First-principles data

[HSE06 ΔSCF on r2SCAN+rVV10 geometries] amorphous Si2N2O surface bearing 1.7 NH2, 3.4 OH and 3.4 NH nm⁻², S atom (in CH3O3S, which has no bond to the surface; bonded to 3 O and C; accepting an H bond from N) of reacted MeSO3H (split into CH3O3S (with no bond to the surface) and H (on N)), at a coverage of 0.85/nm² (remark: not checked against measurements; one small patch, and a learned potential made the glass; the surface is metastable, as it has a lower form; other products may be lower): S 2p3/2 XPS chemical shift vs. gas-phase CH3SO3H (S bonded to 3 O and C) = -2.40 eV
[r2SCAN+rVV10] freestanding (001)-oriented monoclinic Hf0.5Zr0.5O2 (P21/c) thin film with a thickness of 6 cation layers, layer-ordered Hf/Zr, (2×1) surface cell, no adsorbates, 2 Sc on Hf sites with 1 O vacancy per 53 Å² cell, dopants one cation layer below the surface on the face with the lower pre-doping vacuum level (remark: not checked against measurements; the k-mesh can miss a band edge): IP at the higher-vacuum-level face (pre-doping) = 8.13 eV, ionisation energy at the face with the lower vacuum level before doping = 8.08 eV, EA of the face with the higher vacuum level before doping = 4.36 eV, EA, face with the lower undoped vacuum level = 4.31 eV, calculated band-gap energy (counting any surface states) = 3.77 eV
[PBEsol on r2SCAN geometries] Zr in P63/mmc, Pd migration by the vacancy mechanism, on Zr's site, paired with a vacancy of Zr (remark: not checked against measurements): migration barrier within the (001) plane = 0.87 eV, upper limit on the migration energy for diffusion in all three dimensions = 0.87 eV, maximum saddle-point energy of the dopant-moving jumps, with the lowest dopant–vacancy pair as zero = 0.88 eV, solute–vacancy binding energy (positive = attractive) = 0.12 eV
[r2SCAN+rVV10] a 3-atom Bi cluster on bare ZrN(100), lowest form found, unreacted with the surface (remark: this method missed its lab check): energy gain per atom on clustering of isolated adatoms (positive if clustering is favourable) = -0.08 eV, detachment energy of one atom to an isolated adatom = 0.08 eV, cohesive energy per atom of the adsorbed cluster, including its bonding to the surface, vs. free atoms (positive = bound) = 2.91 eV
[ωB97M-V//r2SCAN+rVV10] (110) surface of ZnF2 with one extra ZnF2 unit, ligand transfer F* + TiCl4 → Cl* + TiFCl3, which hands Cl to the added Zn atom (originally bonded to 5 F), 1.65 nm² supercell (remark: r2SCAN+rVV10 missed its lab check on barriers; a higher saddle may lie on the way; a lower path may exist; a more strongly bound state lies off this path; the product has a lower form; the saddle may be that of another motion): highest overall barrier between any state and a later state, with the desorption step counted = 1.36 eV
[r2SCAN+rVV10 with HSE06 band edges] monoclinic As2Se3 in P21/c, Te on Se's site, on the 4e site with 2 As neighbours at a mean 2.45 Å, with the pure elements as reservoirs (remark: not checked against measurements): formation energy for EF in the middle of the band gap = 0.25 eV, preferred defect charge q with the electron chemical potential at mid-gap = 0.00 e
[r²SCAN] R3m-phase InGaZnO4 doped on the Zn site at V/(V + Zn) = 11.1 at.% (1.4×10²¹ V atoms/cm³), non-SOC calculation, crystal with distinct Ga and Zn layers, ordered array of charge-neutral dopants, undoped lattice constants from r2SCAN (remark: not checked against measurements): VBM shift upon doping, with host-core alignment = -0.183 eV, unfolded spectral weight of the valence band maximum = 69 %, V contribution to the valence band maximum = 0.7 %, difference in valence band edge energy between spin channels (minority minus majority) = 0.008 eV, CBM energy of the doped crystal relative to the pristine CBM, after alignment at the host cores = 0.003 eV, spectral weight retained by the conduction band edge = 99 %
[PBEsol] Al2Cu in I4/mcm, no. 140, randomly distributed substitutional Ag on Al sites, c = 11.9/100 per lattice site, or 18% relative to Al sites only: root mean square deviation (RMSD) of atomic positions from the lattice sites = 0.11 Å, peak principal strain w.r.t. the perfect crystal of equal volume, any cell, error up to 2 percentage points = 2.5 %
[RPBE//rev-vdW-DF2] reaction Cu(P(CH3)3)(acac)(g) + 2 Al(CH3)3(g) → CuAl(s) + Al(acac)(CH3)2(g) + P(CH3)3(g) + 4 CH3(g), acac: acetylacetonate (remark: this method missed its lab check, putting depositions too far uphill): ΔEel for the reaction = 4.26 eV, Gibbs free energy of reaction at 200 °C and 1 bar partial pressure of each gas = 2.18 eV, Gibbs free energy of reaction at 300 °C and 1 bar partial pressure of each gas = 1.82 eV, Gibbs free energy of reaction at 400 °C and 1 bar partial pressure of each gas = 1.47 eV
[DD-PBE0 on HSE06 geometries] ordered Hf0.5Zr0.5O2 in Pc, no. 7, complex of substitutional aluminum on the zirconium site and substitutional nitrogen on the oxygen site, polar orthorhombic phase, Hf and Zr in alternate (001) planes, charge -1, spin 1/2, on the O site with 1 Hf and 2 Zr at a mean 2.11 Å, about C1 symmetry, nucleus: Hf with 6 O at 2.02 to 2.32 Å and 1 N at 2.22 Å, 2.22 Å from the atom with the most spin (remark: the isotropic part lacks core polarization): A_iso(¹⁷⁷Hf) = -20.1 MHz, ¹⁷⁷Hf dipolar HFC A_dip (A∥ = A_iso + 2A_dip) = 0.62 MHz
[RPBE//r2SCAN+rVV10] bare GaAs(111)B surface in its (2×2) phase, reaction InCl(g) → InCl* (adsorption of a growth species), 1.66 nm² supercell (remark: not checked against measurements; a bond of the slab itself opens): ΔE_ads (negative when energetically favorable) = -0.01 eV
[HSE06] monoclinic HfO2, complex of substitutional sulfur on the oxygen site and an oxygen vacancy, on O bonded to 3 Hf at 2.08 Å on average and O bonded to 3 Hf at 2.08 Å on average, magnetization 0 μB per cell at charge +2 and 1 μB per cell at charge +1, not the lowest-energy form at charge +1 (remark: it has rearranged away from the named sites; such energies were too low in their lab check): vertical emission energy for radiative capture of an electron by the defect in charge state +2 = 0.40 eV, Franck-Condon photoionization energy for electron release from charge +1 = 2.55 eV